DFT results

Q: What does WC give for potassium rubidium mercury telluride (KRbHgTe) (No. 216)?
A: The K0 is 16 GPa.

Q: What does SevenNet-0+D3(BJ) (machine-learned potential) give for MgCd2Zn2O5 (R3m)?
A: The K0 is 113 GPa.

Task: estimate the DFT-PBEsol result for magnesium beryllium mercury telluride (MgBeHg2Te4) (No. 121).
Answer: K0 44 GPa

Task: estimate the DFT-PBEsol result for Hg2Zn2S3Se (No. 156).
Answer: K0 63 GPa